First-principles data

| Compound | Symmetry | Case | Theory | Result | lab value |
|---|---|---|---|---|---|
| Ti4Si2CN | P-3m1 | - | HSE | DOS near E_F (about ±0.2 eV) 0.284 states/eV per atom; Hill-averaged shear modulus G_H 135.3 GPa; Young's modulus (Voigt–Reuss–Hill average) 329.2 GPa; elastic modulus C11 337.2 GPa; elastic modulus C12 102.8 GPa; elastic modulus C13 119.1 GPa | - |
| Ti4RuCu | P4/mmm | - | r²SCAN | DOS near E_F (about ±0.2 eV) 0.741 states/eV per atom; intraband plasma frequency ω_p (isotropic average) 3.836 eV; ab-plane unscreened plasma frequency 4.353 eV; unscreened plasma frequency along c 2.500 eV; (ρλ)_avg over directions 13.16 10⁻¹⁶ Ω m²; ρ_0λ within the basal plane 10.21 10⁻¹⁶ Ω m² | - |
| zirconium monosulfide | P4/nmm | - | rSCAN | DOS near E_F (about ±0.2 eV) 0.660 states/eV per atom | - |
| LaPtGa3 | I4mm | - | rev-vdW-DF2 | DOS near E_F (about ±0.2 eV) 0.440 states/eV per atom | - |
| Fe2Ga3 | P-3m1 | - | GGA-PBEsol | DOS near E_F (about ±0.2 eV) 0.667 states/eV per atom; near-E_F spin polarization -57.65 %; Hill-averaged shear modulus G_H 61.98 GPa; Young's modulus (Voigt–Reuss–Hill average) 159.2 GPa; elastic modulus C11 206.4 GPa; elastic modulus C12 107.0 GPa | - |
| ordered LaSn0.25Ge0.75 | Cm | biaxial ε_∥ = -2%, (010) plane | SCAN | DOS near E_F (about ±0.2 eV) 0.837 states/eV per atom | - |
| HfW3B4 | Pmm2 | - | optB88-vdW | DOS near E_F (about ±0.2 eV) 0.334 states/eV per atom | - |
| SnSi7 | R3 | on the lattice of GeSi7 | GFN1-xTB (tight binding) | DOS near E_F (about ±0.2 eV) 0.142 states/eV per atom | - |
| rock-salt ScSe | Fm-3m | - | HSE12s | DOS near E_F (about ±0.2 eV) 0.484 states/eV per atom; mean Fermi speed 8.348 10⁵ m/s | - |
| La2Ir2Au | Immm | - | vdW-DF-cx | DOS near E_F (about ±0.2 eV) 0.692 states/eV per atom | - |
| TaW2B6 | R-3m | - | GGA-PBEsol | DOS near E_F (about ±0.2 eV) 0.303 states/eV per atom | - |
| BaSrPdAg | Amm2 | biaxial ε_∥ = -1%, (001) plane | HSE | DOS near E_F (about ±0.2 eV) 0.451 states/eV per atom; mean Fermi speed 5.571 10⁵ m/s; E_strained − E_unstrained 1.022 meV atom⁻¹; mean in-plane stress σ_∥ (positive = tensile) -0.521 GPa | - |
| IrNiSi2 | Pmn21 | - | vdW-DF | DOS near E_F (about ±0.2 eV) 0.177 states/eV per atom | - |
| Ba5In | P4/mmm | biaxial ε_∥ = +1.2%, (100) plane | rev-vdW-DF2 | DOS near E_F (about ±0.2 eV) 1.474 states/eV per atom | - |
| Ti2SSe2Te | P3m1 | - | r²SCAN | DOS near E_F (about ±0.2 eV) 0.321 states/eV per atom | - |
| MnCo2Ga3 | P4/mmm | -3.6% biaxial strain in the (110) plane | LDA | DOS near E_F (about ±0.2 eV) 0.467 states/eV per atom; near-E_F spin polarization -8.40 %; largest atomic spin magnetic moment 2.186 μB | - |
| D03 Fe3Ga | - | - | r²SCAN+SOC | DOS near E_F (about ±0.2 eV) 0.905 states/eV per atom; largest atomic spin magnetic moment 2.678 μB; largest absolute orbital contribution to an atom's magnetic moment 0.075 μB | ordered moment = 1.5 μB (for Fe, 298 K, site A) |
| LaSn2Ge2 | P-3m1 | - | GGA-PBEsol | DOS near E_F (about ±0.2 eV) 0.582 states/eV per atom; intraband plasma frequency ω_p (isotropic average) 4.927 eV; ab-plane unscreened plasma frequency 5.204 eV; unscreened plasma frequency along c 4.320 eV; (ρλ)_avg over directions 13.54 10⁻¹⁶ Ω m²; ρ_0λ within the basal plane 11.90 10⁻¹⁶ Ω m² | - |
| L10 FePt | P4/mmm | - | GW (G0W0 from PBEsol) | DOS near E_F (about ±0.2 eV) 0.702 states/eV per atom; near-E_F spin polarization -53.13 % | - |
| MoHf2S6 | R-3 | - | rVV10+SOC | DOS near E_F (about ±0.2 eV) 0.399 states/eV per atom; largest atomic spin magnetic moment 1.498 μB; largest absolute orbital contribution to an atom's magnetic moment 0.057 μB | - |
| WTiSiGe3 | Amm2 | - | HSE | DOS near E_F (about ±0.2 eV) 0.295 states/eV per atom | - |
| Ti3Pt4 | I4/mmm | +1.6% uniaxial strain along [100] | HSE | DOS near E_F (about ±0.2 eV) 0.492 states/eV per atom; E_strained − E_unstrained 1.495 meV atom⁻¹; uniaxial tensile stress (negative in compression) 1.835 GPa | - |
| In3GaP2Sb2 | R3m | biaxial ε_∥ = +1.2%, (0001) plane | rev-vdW-DF2 | DOS near E_F (about ±0.2 eV) 0.050 states/eV per atom; E_strained − E_unstrained 2.875 meV atom⁻¹; mean in-plane stress σ_∥ (positive = tensile) 1.179 GPa | - |
| NbNi3 | Pmmn | +1.6% biaxial strain in the (010) plane, other dimensions held | LDA (VWN) | DOS near E_F (about ±0.2 eV) 0.665 states/eV per atom | - |